At the HSE06 hybrid DFT level, a defect pair of a germanium-on-yttrium substitution and an aluminum-on-yttrium substitution (Ge_Y–Al_Y) in cubic yttrium(III) oxide [Ia-3, No. 206] (in its lowest form at each charge) (remark: not checked against measurements) shows a charge-state +1 relaxation volume, Fermi level pinned to the valence band edge of -23.0 Å^3, a ΔV_rel (q = +1, E_F = E_C) of -18.4 Å^3, a lowest (most negative or least positive) strain derivative of the formation energy among defect orientations, (001) biaxial tension, charge state +1, Fermi level at the valence band maximum of 162 meV/%, a maximum dE_f/dε over defect orientations for biaxial tensile strain in the (001) plane, q = +1, E_F at the VBM of 311 meV/%, a lowest slope of formation energy vs. tensile strain among defect orientations, uniaxial stress along [110], charge +1, Fermi level at the valence band maximum of 29 meV/% and a max ∂E_form/∂ε for [110] uniaxial stress, tension positive, maximum taken over orientations, charge state q = +1, ε_F = VBM of 177 meV/%. At the HSE06-D3(BJ)//r²SCAN+rVV10 with a ωB97M-V cluster correction level, the etch step (*Si)(*SiH)2Si(NH2) + HF(g) → (*Si)(*SiH)SiF(NH2) + *SiH2 (HF breaking the Si-Si chain bond) on Si(110) with a single hydrogen atom chemisorbed on each first-layer silicon atom (1.25 nm² cell) (remark: not checked against measurements) shows a reactant adsorption energy (negative if bound) of -0.47 eV and a reaction energy from separated reactants to product of -0.19 eV. At the optB88-vdW//rev-vdW-DF2 level, the reaction H2O* → OH* + H* on Si/Ti-terminated Ti5Si3(0001) (remark: the same calculation in rev-vdW-DF2 missed its lab check; the program warned about an electronic state) shows a reaction barrier measured from the adsorbed reactant of 0.26 eV and an apparent activation energy relative to the gas-phase reactant of -0.65 eV. According to HSE06 hybrid DFT, Zn on Al's site next to interstitial Cu in α-Al2O3 [R-3c] (charge +1, spin 1/2, about C1 symmetry, nucleus: O with 4 Al at 1.91 to 2.10 Å and 1 Cu at 1.97 Å, 1.97 Å from the atom with the most spin) has an isotropic hyperfine interaction with the oxygen-17 nucleus of -30.3 MHz, a ¹⁷O dipolar hyperfine coupling T (A∥ = a_iso + 2T) of -13.0 MHz, a nuclear quadrupole coupling constant of ¹⁷O of 2.03 MHz, an asymmetry of the EFG tensor of 0.61, a Voronoi spin population of the atom of 0.067 electrons and a N_s↑ − N_s↓ in the atom's PAW sphere of 0.004 electrons. According to HSE06-D3(BJ)//r²SCAN+rVV10, the reaction AlCl3 → AlCl2* + Cl* (dissociative adsorption) on bare Ge(100), with buckled dimers (p(2×2)) (1.28 nm² cell) (remark: r2SCAN+rVV10 missed its lab check on barriers; the saddle may be that of another motion) has a transition-state energy relative to the adsorbed state of 0.51 eV, an energy of the transition state above the separated reactants of -1.44 eV, an activation energy of the reverse reaction of 0.07 eV and an energetic span δE, max(E_j − E_i) with state j after state i of 0.51 eV. At the HSE06 hybrid DFT level, interstitial Ag in Zn2SnO4 [P4122] (remark: a lower state may be missing; less sure for a partly filled d or f shell; a charge may not be stable; the host's gap may be too narrow; the guest may have taken a host atom's site; this method missed its lab check) shows a transition level ε(2+/3+) measured from the VBM of 0.70 eV and a transition level ε(2+/3+) measured down from the CBM of 2.61 eV. According to LAK on r²SCAN geometries, an O atom (bonded to 1 In, 1 Ga and 1 Zn; 2.89 Å from the defect) at an O vacancy (charge 0; the missing O was bonded to 2 In and 1 Ga; nearest metals In at 1.5 Å, Ga at 1.7 Å, Zn at 2.5 Å, In at 2.7 Å and Ga at 3.0 Å) in amorphous InGaZnO4 with a low mass density of 4.75 g cm⁻³ (remark: such values missed their lab check; a learned potential made the glass; includes a lasting rearrangement of the glass) has a ¹⁷O NMR quadrupolar coupling parameter C_Q of -2.92 MHz. At the ωB97M-V/SMD//B3LYP-D4 level, TS1 for Si-Ge cleavage of SiH(GeH3)(OH)-GeH3 (SiGe cluster model) by HF + H3O⁺ in aqueous solution (3 further explicit waters, etchant at 1 mol/L, its parts already together, associative path; at this point: Si-F forms and 2 H transfers) shows a Wiberg index of the scissile Si–Ge bond to the leaving group of 0.97, an intrinsic atomic orbital partial charge on the central silicon atom of 0.67 e, a leaving-germanium IAO charge of 0.23 e and a Si-F Wiberg bond order (forming bond) of 0.16. According to r²SCAN ΔSCF on r²SCAN+rVV10 geometries, a Si atom (bonded to N and 3 C) of intact adsorbed SiMe3(NMe2) on bare zinc-blende ZnS(110) (coverage 0.82 per nm²) (remark: its lab check passed, but had no case like this) has an E_B(Si 2p3/2) (adsorbate-free surface E_vac = 0, calibrated to one experimental line) of 106.33 eV. According to B3LYP-D4/C-PCM, Si-O bond breaking by acid hydrolysis (H3O⁺, aqueous) in the SiF3-OSiH3 cluster model of SiO2 (4 further explicit waters, etchant at 1 mol/L, associative path) (remark: this method missed its lab check; probably too high, as the hydronium must stay beside the bond) has a Gibbs free energy increase at 25 °C between the two points that define the ωB97M-V barrier of 55.7 kJ/mol. At the PBEsol on HSE06 geometries level, a defect pair of a silicon-on-hafnium substitution and a scandium-on-hafnium substitution (Si_Hf–Sc_Hf) in ordered Hf0.5Zr0.5O2 [Pc, No. 7] (polar orthorhombic phase, Hf and Zr in alternate (001) planes, charge 0, spin 1/2, about C1 symmetry, nucleus: Zr with 7 O at 2.01 to 2.50 Å, 2.5 Å from the atom with the most spin) (remark: a lower, rearranged state exists; the isotropic part lacks core polarization) shows a Zr-91 spin-dipolar hyperfine constant A_dip (A∥ = A_iso + 2A_dip) of -0.43 MHz. At the r²SCAN+rVV10 on rescaled r²SCAN geometries level, Br at a vacancy trap on the Mo sublattice of molybdenum mononitride (MoN) [Pnma, No. 62] (Br next to 5 Mo and 6 N, host N displaced off the lattice sites, including the vacancy's formation, Br taken from Br2 gas, removed Mo referred to the pure element) (remark: not checked against measurements; the defect's cell may have distorted, which slightly raises its energy; the small cell strains the trapped impurity, raising its energy) shows a solution energy E_sol excluding zero-point energy of 6.50 eV and a ΔE_sol (with r2SCAN ZPE correction) of 6.53 eV.